Calculated properties

| formula | space group | case | theory | remark | result |
|---|---|---|---|---|---|
| SiO2(101) (α-cristobalite, 4.9 single silanols/nm²) | - | band of the bend of OH bonded to Si (mixed with the Si-O stretch of OH bonded to Si; the higher in wavenumber of 2 such; one mode per cell) at the reacting site before the step O-HfCl3* + NH3 → O-HfCl2(NH2)* + HCl (earlier: HfCl4 binds at O-H and loses Cl as HCl), 1.6 nm² surface cell | PBEsol | not checked against measurements; rough, from few k-points | infrared intensity (per cell, summed over both in-plane directions) 200 km/mol |
| alpha-Al2O3 | R-3c | Re on Al's site, charge -1, spin 1/2, about C1 symmetry, nucleus: Al with 6 O at 1.81 to 2.00 Å, 3.28 Å from the atom with the most spin | r2SCAN on HSE06 geometries | the isotropic part lacks core polarization | isotropic ²⁷Al hyperfine coupling a 9.72 MHz; axial ²⁷Al hyperfine coupling b (A∥ = a + 2b) 0.77 MHz |
| Zn on Hf's site near the interface of amorphous HfO2 on amorphous InGa3Zn2O8 | - | 1.0 Å into the amorphous HfO2 from interface 1, at a site bonded to 5 O | HISS | one site in one model; shallow levels aren't counted | stable charge with the Fermi level at the VBM of amorphous InGa3Zn2O8 1 e; stable charge with the Fermi level at the CBM of amorphous InGa3Zn2O8 -2 e |
| alpha-Ga2O3 | R-3c | interstitial F, charge -1, no free-carrier scattering, 1e20 defects/cm³, averaged over directions | r2SCAN + T-matrix and Boltzmann transport | this method missed its lab check on dopants that give free carriers; the defect's scattering is probably a little low | reduction of the lattice thermal conductivity at 300 K 7.0 %; added thermal resistivity at 300 K 4.6 m K/kW |
| interstitial hydrogen near the interfaces of Si3N4 with the two polar faces of Al0.25Ga0.75N | - | 2.0 Å into the Al0.25Ga0.75N from interface 2, the N face, (000-1), of Al0.25Ga0.75N against Si3N4, bonded to 1 N at charge +1, bonded to 3 Al at charge -1, Fermi level at the VBM of Al0.25Ga0.75N, against H2 molecules | r2SCAN | one site in one model; not checked against measurements | formation energy (charge +1) -1.21 eV; formation energy (charge 0) 2.54 eV; formation energy (charge -1) 3.91 eV |
| beta-Si3N4 | No. 176 | point defect Bi_Si, charge -2, spin 1/2, about Cs symmetry, nucleus: Si with 4 N at 1.67 to 1.77 Å, 2.92 Å from the atom with the most spin, mean of 2 alike | r2SCAN on HSE06 geometries | the isotropic part lacks core polarization | isotropic ²⁹Si hyperfine coupling a -11.5 MHz; axial ²⁹Si hyperfine coupling b (A∥ = a + 2b) -0.71 MHz |
| an extra Re atom in amorphous Hf41Si11N48 | - | relaxed from the largest voids, mean over sites | RPBE on r2SCAN geometries | not checked against measurements; a learned potential made the glass | solution energy (against bulk Re) 1.31 eV |
| abstraction reaction W(CH3)6 + CH3 → W(CH2)(CH3)5 + CH4 in the gas phase | - | - | transition-state theory with Eckart tunneling on r2SCAN-D4//ωB97X-D3(BJ) | not checked against measurements | log10 of the rate constant in cm³ molecule⁻¹ s⁻¹ (100 °C, high-pressure limit) -14.8; log10 of the rate constant in cm³ molecule⁻¹ s⁻¹ (200 °C, high-pressure limit) -14.4; log10 of the rate constant in cm³ molecule⁻¹ s⁻¹ (300 °C, high-pressure limit) -14.2; log10 of the rate constant in cm³ molecule⁻¹ s⁻¹ (400 °C, high-pressure limit) -13.9 |
| w-AlN | - | Be_Al–Zr_Al, lowest-energy configuration for each charge state | DD-r2SCAN | not checked against measurements | lowest principal value of the elastic dipole (positive if it expands the crystal) (charge -1, Fermi level at the valence band top) -4.0 eV; middle principal value of the elastic dipole (positive if it expands the crystal) (charge -1, Fermi level at the valence band top) 12.7 eV; highest principal value of the elastic dipole (positive if it expands the crystal) (charge -1, Fermi level at the valence band top) 17.4 eV |
| AlCo | No. 221 | sheared along [001] on the (110) plane with hydrostatic pressure held at 8 GPa, remaining stresses relaxed, stress and strain referenced to the hydrostatically compressed crystal | r2SCAN | run without spin, though a magnetic state lies lower at the highest stress | stiffness of the softest long-wavelength acoustic wave (at 24.5% shear strain) 9.2 GPa |
| gas-phase dissociative electron attachment e⁻ + Ge(dmae)2 → Ge(dmae)⁻ (rearranged) + dmae | - | dmae: 2-dimethylaminoethoxo | ωB97M-V//ωB97X-D3(BJ) | not checked against measurements | thermochemical threshold energy at 0 K 4.02 eV |
| zinc-blende GaAs | - | point defect Cr_i, +1 charge state with 5 unpaired e⁻, excluding scattering by free carriers | r2SCAN + T-matrix and Boltzmann transport | this method missed its lab check on dopants that give free carriers; the defect's scattering is probably a little low; leaves out scattering by the defect's spin or reorientation | threshold defect concentration (lowering the lattice thermal conductivity at 300 K by 10%) 1e+19 cm⁻³; threshold defect concentration (lowering the lattice thermal conductivity at 300 K by 50%) 1.7e+20 cm⁻³ |